{"formula": "CaMgSi", "sg": "Pnma", "case": "(001) surface, 8.2 Å film", "xc": "PET-OMat-S (machine-learned potential)", "γ_surf [J/m2]": 0.80}
{"formula": "(100)-oriented Fe3 Ni2 surface", "sg": "C2/m", "case": "5.7 Å thick", "xc": "MACE-MPA-0 (machine-learned potential)", "γ_surf [J/m2]": 2.15}
{"formula": "(100)-oriented Al2 Co1 Ni1 surface", "sg": "Pmma", "case": "4.0 Å thick", "xc": "PET-OMat-S (machine-learned potential)", "γ_surf [J/m2]": 1.80}
{"formula": "(100)-oriented Cu1 Ni3 surface", "sg": "I4/mmm", "case": "7.1 Å thick", "xc": "PET-OMat-S (machine-learned potential)", "γ_surf [J/m2]": 2.23}
{"formula": "(11-20)-oriented Al1 Ni1 surface", "sg": "R-3m", "case": "8.1 Å thick", "xc": "GGA-PBEsol", "γ_surf [J/m2]": 1.93}
{"formula": "(11-20)-oriented Na1 P1 Sn1 surface", "sg": "P6_3mc", "case": "5.8 Å thick", "xc": "r²SCAN", "remark": "doubtful: it includes the strain energy of another functional's geometry", "γ_surf [J/m2]": 0.58}
{"formula": "(11-20)-oriented Cd1 Sn1 Te3 surface", "sg": "R3m", "case": "4.4 Å thick", "xc": "GGA-PBE", "γ_surf [J/m2]": 0.01}
{"formula": "zuktamrurite (FeP2)", "case": "(010)-oriented surface, 16.9 Å thick", "xc": "PET-OMat-S (machine-learned potential)", "γ_surf [J/m2]": 1.67}
{"formula": "(010)-oriented ordered Hf0.5Ti0.5Si surface", "sg": "Pmc2_1", "case": "5.1 Å thick", "xc": "optB88-vdW", "remark": "doubtful: it includes the strain energy of another functional's geometry", "γ_surf [J/m2]": 2.44}
{"formula": "GaPO4", "sg": "I-4", "case": "(100) surface, 7.4 Å film", "xc": "SCAN", "remark": "doubtful: it includes the strain energy of another functional's geometry", "γ_surf [J/m2]": 1.04}
{"formula": "beta-Si3N4", "sg": "P63/m", "case": "(0001) surface, 7.3 Å film", "xc": "PET-OMat-S (machine-learned potential)", "γ_surf [J/m2]": 2.72, "measured": "Si3N4 (phase not stated): mean surface energy = 1.8 J/m² (clean powder)"}
{"formula": "(010)-oriented ordered Na0.5Li0.5TiO2 surface", "sg": "C2/m", "case": "4.4 Å thick", "xc": "GGA-PBEsol", "γ_surf [J/m2]": 1.42}
{"formula": "(001)-oriented rock-salt InN surface", "case": "7.0 Å thick", "xc": "GGA-PBE", "remark": "doubtful: it includes the strain energy of another functional's geometry", "γ_surf [J/m2]": 0.67}
{"formula": "(110)-oriented As1 Pd1 Se1 surface", "sg": "P2_13", "case": "4.3 Å thick", "xc": "GGA-PBEsol", "γ_surf [J/m2]": 0.78}
{"formula": "(101)-oriented B2 Co2 Y1 surface", "sg": "I4/mmm", "case": "13.3 Å thick", "xc": "GGA-PBE", "γ_surf [J/m2]": 2.48}
{"formula": "(10-10)-oriented Ta1 W2 surface", "sg": "P-3m1", "case": "15.8 Å thick", "xc": "WC", "remark": "doubtful: it includes the strain energy of another functional's geometry", "γ_surf [J/m2]": 3.75}